Simulation summary

aqueous-phase rupture of the Hf–N linkage in Hf(OH)3-NHHf(OH)3, a molecular model of surface-oxidised hafnium nitride, by water alone (hydrolysis in pure water, 3 additional explicit water molecules) was studied in LC-ωPBE-D3(BJ)/SMD//B3LYP-D4 (remark: this method missed its lab check; the metal has fewer neighbors than in many solids, so may react far more easily than its film; the metal may hold too few waters; ωB97M-V's barriers on metals are below measured ones; forms with a further bridge, which can be much lower, were left out), where its Gibbs free energy of activation ΔG‡ at 25 °C for the greatest climb from the reactants or any previously reached minimum equals 71.9 kJ mol⁻¹ and its common logarithm of the transition-state theory (TST) rate per bond per second in pure water at 25 °C equals 0.2.
Within DFT-r2SCAN, Pmc21 MgZnO2 doped with 1.3×10^21 cm^-3 H on O sites (3.12% substitution) (ordered alloy, periodic array of neutral dopants, site beside 2 Mg and 2 Zn, at the undoped r2SCAN lattice, site symmetry m) (remark: the same calculation in HSE06 missed its lab check; another form is close in energy, and other methods may prefer it) is found to have a spin–orbit coupling (SOC) correction to the optical mass for rigid-band filling of the pure host to the same electron density of 0.0 %.
Within DFT-r2SCAN, a Ga atom (bonded to 4 O; 3.25 Å from the defect) at an O vacancy (charge 0; the missing O was bonded to 1 Ga and 3 Zn; nearest metals Zn at 1.6 Å, Ga at 1.6 Å, Zn at 1.8 Å, Ga at 3.0 Å and Zn at 3.0 Å) in non-crystalline Ga-Zn oxide of metal composition Ga:Zn = 1:1 (remark: not checked against measurements; a learned potential made the glass; with the core hole its sign may differ) is found to have an initial-state Ga 1s binding energy relative to the average for gallium in the defect-free film of 0.29 eV and a defect-induced initial-state shift in the Ga 1s binding energy of the same atom of -0.07 eV.
the reaction RhCp(CO)2* → Rh(CO)2* + (Cp)* on Rh(100) was studied in optB88-vdW//rev-vdW-DF2 (remark: the same calculation in rev-vdW-DF2 missed its lab check; an adsorbate's ring lies on the surface, and has nearly left its metal), where its reaction barrier measured from the adsorbed reactant equals 0.16 eV.
The band of the Mo-O stretch of O bonded to C and three Mo (mixed with the skeletal bend at Mo bonded to 10 Mo and O; the lower in wavenumber of 2 such; one mode per cell) at the reacting site before the step OMe* → O* + CH3* (earlier: OMe is adsorbed alone) on uncovered (110) face of molybdenum (1.1 nm² surface cell) was studied in DFT-PBEsol (remark: not checked against measurements), where its IR intensity per cell with the field normal to the surface equals 0.1 km/mol.
An O atom (bonded to H and C, and to Hf of the surface) of intact adsorbed EtOH on hydroxylated monoclinic HfO2(-111), with 2.3 terminal OH, 2.3 bridging OH and 2.3 H2O per nm² (coverage 0.76 per nm²) was studied in r2SCAN on r2SCAN+rVV10 geometries, where its O Bader charge (ground state) equals -1.27 e, its Bader charge on O in the core-hole state, including the charge of the hole equals -0.79 e and its adsorbate Bader electron gain in the core-hole state (overstates charge transfer) equals 0.17.
an isolated Nb atom on a single WS2 layer (prior to any reaction with the substrate) was studied in rev-vdW-DF2 (remark: the same calculation in r2SCAN+rVV10 missed its lab check; the intact adatom is only metastable; the program warned about an electronic state), where its single-atom adsorption strength relative to the gas-phase atom (higher = more strongly bound) equals 2.41 eV.
A surface Zn atom (bonded to 4 O; 1.3 Å below the adsorbate-free surface's top heavy atom; one of 2 alike) beside intact adsorbed NH3 on (0001)-oriented wurtzite-phase ZnO, surface-hydroxylated to 5.6 bridging OH groups/nm² (at a coverage of 0.92/nm²) was studied in HSE06 ΔSCF on r2SCAN+rVV10 geometries (remark: the slab has an unscreened polarization field; the slab's own field lowers the top's lines by roughly 0.2 eV against the substrate's; a bond of the surface opens), where its Zn 2p3/2 CLS relative to the substrate component equals 0.47 eV.
Within r2SCAN+rVV10, a free-standing (100) film of 6 cation layers cut from polar orthorhombic (Pca21) ZrO2 (polar axis c, 1×2 cell, bare, doped with 1 Ba for Zr and 1 O vacancy per 51 Å² cell, dopants in the middle layers) (remark: not checked against measurements) is found to have an energy of solution per Ba ion, rock-salt BaO taken up, monoclinic ZrO2 given off of 1.516 eV per Ba and an absolute value of the change in the vacuum potential jump on dopant incorporation of 0.82 eV.
Within RPBE on r2SCAN geometries, vacancy-mediated migration of tin in Nb4N3 [I4/mmm] (Nb-site substitutional–vacancy pair, vacancy also on the Nb site) (remark: not checked against measurements; activation energies built on it missed their lab check) is found to have a migration barrier within the (001) plane of 3.48 eV, an Em (3D), upper bound of 3.99 eV and an energy of the highest solute–vacancy exchange transition state above the lowest-energy solute–vacancy pair of 1.49 eV.
Boron trapped by the silicon vacancy in NbSi2 [P6_222] (B with 7 Si and 5 Nb neighbors) was studied in PBEsol on rescaled r2SCAN geometries (remark: not checked against measurements), where its interstitial B–vacancy binding energy without zero-point correction (positive = attractive) equals 1.97 eV and its B–vacancy binding energy (relative to interstitial B, positive for attraction, with r2SCAN ZPE correction) equals 2.03 eV.
adsorbed N2H4 on Ru(0001) bearing 2.9 preadsorbed trimethylenemethane (tmm) units per nm² (1.02 nm² cell, tmm: trimethylenemethane) was studied in rev-vdW-DF2, where its shortest N–Ru bond length between adsorbate and surface equals 2.16 Å, its intra-adsorbate N–H bond length equals 1.03 Å and its N–N bond length in the adsorbate equals 1.47 Å.
Ti substituting for Al at the NiAl(110)/Si-terminated 3C-SiC(111) coincidence interface (A = 1.16 nm² per solute, coincidence lattice of 10:14 surface meshes, azimuthal rotation 10.9°, SiC strained by 1.4% and -0.6%) was studied in RPBE (remark: not checked against measurements; an idealized interface, with no sites tried inside the SiC), where its ΔE_seg for the lowest-energy segregation site, bulk NiAl substitutional reference (negative = attractive) equals -0.40 eV.
Within G0W0@ωB97X-D3(BJ)//ωB97X-D3(BJ), gaseous SnH3Br (name: bromotrihydridotin) (remark: not checked against measurements) is found to have an electron binding energy of occupied level 2, numbered downward from the highest with degenerate levels taken together of 12.1 eV, an electron binding energy of occupied level 3, numbered downward from the highest with degenerate levels taken together of 12.7 eV, an electron binding energy of occupied level 4, numbered downward from the highest with degenerate levels taken together of 17.5 eV and an electron binding energy of occupied level 5, numbered downward from the highest with degenerate levels taken together of 23.9 eV.
Within rev-vdW-DF2, CO* on Al/Cu-terminated θ-CuAl2(101) (supercell area of 1.41 nm²) is found to have an eΦ at an adsorbate coverage of 0.7 per nm² of 4.62 eV, an average net Bader charge on each adsorbate at 0.7 nm^-2 of -2.18 e, an eΦ at an adsorbate coverage of 4.3 per nm² of 4.72 eV and an average net Bader charge on each adsorbate at 4.3 nm^-2 of -1.71 e.
A gold substitutional next to an indium substitutional (AuSi–InSi) in diamond cubic Si (most favourable atomic arrangement for each defect charge) was studied in DFT-r2SCAN (remark: the spin is unsure), where its (0/1-) CTL above the VBM equals 0.50 eV, its pressure coefficient of the (0/-1) transition level relative to the valence band maximum equals -2 meV/GPa and its pressure coefficient of the (0/-1) transition level relative to the conduction band, as depth below the CBM equals -15 meV/GPa.